Simulation summary

We ran DFT (PBEsol) on the (100) surface plane of tetragonal As1 Cu2 Ga1 Se4 (I4̄2m) (14.2 Å thick film) and found that its specific surface energy is 0.52 J/m².
We ran PET-MAD-S 1.6 (machine-learned potential) on the (010) surface plane of orthorhombic Al1 Pd2 Sr1 (Pmmn) (13.8 Å thick film) and found that its specific surface energy is 1.18 J/m².
We ran r2SCAN+rVV10 on triclinic Se3 Te3 W2 (P1̄) and found that its theoretical density is 8.706 g/cc, its average nearest-neighbour interatomic distance is 2.660 Å, its lattice parameter along the a axis is 6.853 Å, its b is 6.975 Å, its lattice constant c is 8.811 Å and its average distance d_avg from Te to the 2 nearest atoms is 2.789 Å.
When a neutral Pt-on-Sn antisite in MgPtSn (F-43m) (24-atom cell) is calculated with DFT (r2SCAN), the average outward displacement of the defect's nearest neighbors is -0.007 Å and the maximum change in position of a host atom is 0.082 Å.
When orthorhombic Al4 Au3 Ca2 Si2 (Cmmm) is calculated with MACE-MPA-0 (machine-learned potential), the E_form is -0.58 eV/atom.
We ran DFT (PBEsol) on hexagonal Mg1 N1 Sc2 (P6₃/mmc) and found that its atomic volume is 17.4 A^3/atom.
We ran hybrid DFT (HSE06) on Rh substituting for In in wolframite-type InVO4 (P2/c) (1 in 4) and found that its calculated max. energy gap near EF is 2.355 eV and its calculated HOMO-LUMO gap is 2.355 eV.
When the (010) surface plane of orthorhombic Ga1 In2 Mg3 (Cmmm) (20.4 Å thick film) is calculated with HSEsol, the DOS near EF (about ±0.2 eV) is 0.358 states/eV per atom.
When a neutral K vacancy in RbKSe5 (Cm) (28-atom cell, from the pure elements) is calculated with DFT-LDA (remark: doubtful: it includes the strain energy of another functional's geometry), the energy of formation is 3.23 eV.
We ran DFT (PBEsol) on Al substituting for Zn in monoclinic Ag2 Au3 Zn2 (C2/m) (1 in every 8 substituted) and found that its substitution energy E_sub is -0.39 eV.
When a neutral As-on-P antisite in orthorhombic As2 Ga3 P1 (C222₁) (24-atom supercell, referenced to the pure elements) is calculated with DFT (r2SCAN), the energy of formation is 0.14 eV.
When the (100) surface plane of monoclinic Al2 Ni1 (C2/m) (6.4 Å thick film) is calculated with DFT-LDA, the work function Φ is 4.57 eV.